| Formula | Symmetry | Method | Bulk modulus B0 [GPa] |
|---|---|---|---|
| BeSnPAs | Cc | PET-OMat-S (machine-learned potential) | 66 |
| ZrPd3Si2 | P6/mmm | DFT (PBEsol) | 178 |
| ordered In0.5Al0.5S | C2/c | DFT (PBEsol) | 24 |
| Ca6HfSe5S3 | Fmm2 | MACE-MPA-0 (machine-learned potential) | 46 |